Calculated properties

Calculations on a hafnium atom occupying a zirconium lattice site (Hf_Zr) (18-fold site) in Zr2Ru12Si7 (space group P-6, #174) (1 of 4 replaced) with DFT-r2SCAN yield a cell length a of 9.440 Å, a unit cell dimension c of 3.887 Å, an average nearest-neighbor distance at the 18-coordinate dopant site of 3.136 Å and a relative change in mean atomic volume of -0.124 %.
With SevenNet-l3i5 (machine-learned potential), we obtain for a gallium atom occupying a boron lattice site (Ga_B) (site 1 of 3) in BaYB12 (space group P4/mmm, #123) (1 of 24 replaced) a substitution energy E_sub of 1.98 eV.
Calculations on a neutral gold antisite on the magnesium site (Au_Mg) in MgScAu4Zn2 (space group R-3m, #166) (vs. pure elements, 32 atoms/cell) with optB88-vdW (remark: doubtful: it includes the strain energy of another functional's geometry) yield a formation enthalpy of 1.63 eV.
Calculations on the (100) surface of KPdH (space group Cmcm) (10.9 Å film) with DFT (LDA) yield a valence band maximum below the vacuum level of 3.41 eV.